First-principles data

r²SCAN run on Ta substituting for Al at the (211) twin boundary in θ-CuAl₂, solute swapped for an Al atom 1.5 Å from the plane of the boundary, one per 0.74 nm² of boundary area (remark: not checked against measurements) finished: segregation energy from a substitutional site in bulk CuAl2 (negative if bound) = -0.28 eV
r²SCAN run on Co substituting for Al at the coincidence interface of Al-terminated θ-CuAl2(001) with Ti(0001), replacing aluminum 1.1 Å away from the interface, one solute atom every 1.08 nm², titanium strained 0.1% and -3.6% to fit a 3:15 ratio of surface cells at 15° rotation (remark: not checked against measurements; an idealized interface, with no sites tried inside the Ti; the partner has distorted; may depend strongly on the coverage; the host has moments that may be an artifact; the interface was relaxed in a higher electronic state) finished: segregation energy from a substitutional site in bulk CuAl2 (negative if bound) = -1.02 eV